Simulation summary

Compound  Case  Method  Remark  Initial-state O 1s binding-energy shift (relative to its element's mean in the defect-free film) [eV]  Initial-state O 1s binding-energy shift (relative to the same atom without the defect) [eV]
reduced-density amorphous InGaZnO$_4$ (ρ = 5.24 g cm⁻³)  O atom (bonded to 1 In, 1 Ga and 1 Zn; 2.35 Å from the defect) at interstitial H (charge +1; as a hydroxyl; nearest metals Zn at 2.4 Å, In at 2.6 Å, In at 2.9 Å, In at 3.1 Å and Ga at 3.2 Å)  r2SCAN meta-GGA  not checked against measurements; a learned potential made the glass; without the cell's charged background, about 0.2 eV higher per unit of positive charge; with the core hole its sign may differ  0.22  0.26